{"formula": "a-SiO₂ (4.1 OH/nm²)", "case": "reaction O-[C4H12NSi]* + Hf(NMe2)4 → O-Hf(NMe2)3* + [C4H12NSi]NMe2 (Hf(NMe2)4 = tetrakis(dimethylamido)hafnium) at a full inhibitor layer of bis(dimethylamino)dimethylsilane (bound by SiMe2(NMe2)2 + H* → SiC4H12N* + C2H7N; 2.1 per nm²), less one molecule per cell,, A = 1.45 nm² per cell", "xc": "r2SCAN+rVV10", "remark": "not checked against measurements; one patch of a glass that a learned potential made; the reference layer relaxed to a lower form; the slab has a lower form", "transition-state energy (relative to the separated reactants) [eV]": 0.68, "activation barrier (from the adsorbed state) [eV]": 1.44, "reaction energy (from the separated reactants to the adsorbed products) [eV]": -0.87, "reaction energy (from the separated reactants to the separated products) [eV]": -0.36}